Computed values

titanium substituting for aluminum at the Σ7 (321)[1̄11] symmetric tilt grain boundary in CsCl-type NiAl, one segregated atom for every 0.92 nm² of boundary; DFT (PBEsol) (remark: not checked against measurements); min E_seg vs. substitutional solute in bulk NiAl (E_seg < 0: segregation favored) -0.28 eV